Computed values

formula, system, functional, scissile F–C bond length in the transition structure [angstrom], lower bound on the magnitude of the TS imaginary frequency [1/cm]
α-Al2O3 (1-102) surface without adsorbates, "etch step CH2F2(g) → CH2F (on 1 Al and 1 O) + F (on 1 Al) (CH2F2 breaking its C-F bond), 1.22 nm² supercell", r2SCAN+rVV10, 2.04, 257